Calculated properties

| crystal | space group | case | theory | average nearest-neighbor distance [angstrom] | z_max − z_min of the slab's atomic positions [angstrom] | closest atom–atom distance [angstrom] |
|---|---|---|---|---|---|---|
| rhombohedral lead silicide (Pb3Si5) | R3m, no. 160 | (11-20)-oriented surface, 8.6 Å film | DFT (PBE) | 2.558 | 7.688 | 2.314 |